DFT results

wurtzite aluminum nitride, Be_Al defect, charge 0, spin 1/2, about C3v symmetry, nucleus: N with 3 Al at 1.88 to 1.89 Å, with the most spin | HSE06 | principal ¹⁴N hyperfine value (smallest in size): -12.8 MHz | principal ¹⁴N hyperfine value (middle in size): -12.8 MHz | principal ¹⁴N hyperfine value (largest in size): 93.5 MHz | core-polarization part of the isotropic ¹⁴N hyperfine coupling: -35.2 MHz
h-boron nitride (P6₃/mmc), (C_N–Be_B) defect complex, at the measured lattice, charge +1, spin 1/2, about Cs symmetry, nucleus: N with 3 B at 1.44 to 1.45 Å, 2.49 Å from the atom with the most spin, mean of 2 alike | HSE06 | principal ¹⁴N hyperfine value (smallest in size): 1.72 MHz | principal ¹⁴N hyperfine value (middle in size): 2.16 MHz | principal ¹⁴N hyperfine value (largest in size): 8.16 MHz | core-polarization part of the isotropic ¹⁴N hyperfine coupling: -2.09 MHz